Computed values

| Compound | Space group | System | Method | Result |
|---|---|---|---|---|
| BiNa$_{2}$O$_{6}$Ta | R3 | - | DFT-HSE06 | theoretical VBM–CBM gap 2.92 eV |
| CaCsH$_{4}$K | I4mm | - | DFT-r2SCAN | bulk modulus B 17 GPa |
| At$_{4}$LaSe$_{3}$TeY$_{3}$ | Cm | - | r2SCAN+D3(BJ) | theoretical VBM–CBM gap 2.16 eV |
| KInSTe | Cc | on the lattice of AgInSTe | WC | theoretical VBM–CBM gap 1.24 eV |